First-principles data

We ran RPBE//rev-vdW-DF2 on CH₃C(O)NCH₂* + O* → CH₃C(O)NCH* + OH* on Ru(0001) (remark: not checked against measurements) and found that its energy change of the surface reaction, each species adsorbed on its own is 0.71 eV.

We ran r²SCAN+rVV10 on the reaction O-H* + SiH(NMe2)3 → O-SiH(NMe2)2* + HNMe2 (SiH(NMe2)3 = tris(dimethylamino)silane) on non-crystalline SiO₂ with 4.1 surface OH groups per square nanometer (slab cell with a surface area of 1.45 nm²) (remark: not checked against measurements; one patch of a glass that a learned potential made; the slab has a lower form) and found that its reaction energy before product desorption, relative to the separated reactants is -1.24 eV, its ΔE, separated reactants → separated products is -0.98 eV and its desorption energy of the gaseous by-product is 0.26 eV.

We ran rev-vdW-DF2 on the reaction MoCp(NO)* → Mo(Cp)* + NO* on Mo(321) (remark: this method puts whole depositions too far uphill) and found that its energy change of the surface reaction, each species adsorbed on its own is 0.16 eV.

When the reaction HMe-amd* → Me-amd* + H* on Al/Rh-terminated RhAl(110) (HMe-amd: N,N'-dimethylacetamidine, Me-amd: N,N'-dimethylacetamidinate) is calculated with RPBE//rev-vdW-DF2 (remark: not checked against measurements), the energy change of the surface reaction, each species adsorbed on its own is -0.79 eV.

When CH₂CH_ads → C₂H₂_ads + H_ads on silicon-terminated TiSi₂(111) with the C54 structure is calculated with rev-vdW-DF2 (remark: not checked against measurements), the energy change of the surface reaction, each species adsorbed on its own is 0.01 eV.

We ran optB88-vdW//r²SCAN+rVV10 on the reaction O-H* + Hf(MeCp)2Me2 → O-Hf(MeCp)Me2* + MeCpH (Hf(MeCp)2Me2 = dimethylbis(methylcyclopentadienyl)hafnium) at a full inhibitor layer of aniline (bound by aniline + OH* → C6H6N* + H2O; 4.2 per nm²), less one molecule per cell, on amorphous HfO2 with 6.7 OH per nm² (1.19 nm² cell) (remark: not checked against measurements; a surface atom is drawn up, over an unknown barrier; one patch of a glass that a learned potential made) and found that its reaction energy before product desorption, relative to the separated reactants is 1.16 eV and its ΔE, separated reactants → separated products is 0.49 eV.

We ran r²SCAN+rVV10//rev-vdW-DF2 on BHCl(ads) → BCl(ads) + H(ads) on the Ir(111) surface (remark: not checked against measurements) and found that its energy change of the surface reaction, each species adsorbed on its own is -1.10 eV.

When the reaction SiMe2(C2H4CF3)(NMe2) → SiMe2(C2H4CF3)* + NMe2* (SiMe2(C2H4CF3)(NMe2) = (dimethylamino)dimethyl(3,3,3-trifluoropropyl)silane) on clean tungsten (110) surface (slab cell with a surface area of 1.13 nm²) is calculated with RPBE//r²SCAN+rVV10 (remark: not checked against measurements), the E(adsorbed products) − E(separated reactants), with the surface annealed is -0.15 eV.

We ran r²SCAN+rVV10 on the reaction Sc (adatom) + Al (top layer) → Sc (top layer) + Al (adatom) (an adatom's exchange into the top layer) on unpassivated clean AlN(101̄0) surface (lateral cell area of 1.23 nm²) (remark: not checked against measurements) and found that its energy change of the reaction is -0.29 eV and its energy of reaction to the product, lowest-energy site found is -0.42 eV.

When the decomposition of *N₂ to 2 *N over IrSi(011) with Si termination (axis convention b < a < c) is calculated with optB88-vdW//rev-vdW-DF2 (remark: not checked against measurements), the energy change of the surface reaction, each species adsorbed on its own is 1.56 eV.

We ran r²SCAN+rVV10 on the etch step (*Si)SiF3 + HCl(g) → *SiH + SiClF3(g) (HCl breaking the last Si-Si back bond; once the site has reacted with 2 F2) on Si(111) with a single fluorine atom chemisorbed on each first-layer silicon atom (1.15 nm² slab model) (remark: not checked against measurements; an adsorbed atom starts beneath the surface; may include the relief of strain in an etched pit; other bonds change too; the product probably lies well above its usual form) and found that its E(separated products) − E(separated reactants) is -0.63 eV.

When the reaction SiHCH3* → SiCH3* + H* on Cu(111) is calculated with optB88-vdW//rev-vdW-DF2 (remark: not checked against measurements), the energy change of the surface reaction, each species adsorbed on its own is -0.04 eV.

When Rh(CH₂CHCH₂)(CO)₂* + O* → Rh(CH₂CHCH)(CO)₂* + OH* on Rh(111) is calculated with RPBE//rev-vdW-DF2 (remark: this method puts whole depositions too far uphill), the energy change of the surface reaction, each species adsorbed on its own is 0.56 eV.

We ran rev-vdW-DF2//r²SCAN+rVV10 on the reaction GaMe3 → C3H8Ga* + H* (by C-H scission, on the surface's metal atoms; GaMe3 = trimethylgallium) on pristine (100) surface of TiN (slab cell with a surface area of 1.16 nm²) (remark: not checked against measurements) and found that its reaction energy before product desorption, relative to the separated reactants is -0.05 eV.

We ran optB88-vdW//rev-vdW-DF2 on the reaction AlCpCl* → Al(Cp)* + Cl* on Al-terminated Al3Ti(110) (remark: this method puts whole depositions too far uphill) and found that its energy change of the surface reaction, each species adsorbed on its own is 0.29 eV.

We ran rev-vdW-DF2 on the reaction CH3CH* → CH3C* + H* on Co/Si-terminated CoSi2(110) (remark: not checked against measurements) and found that its energy change of the surface reaction, each species adsorbed on its own is 0.39 eV.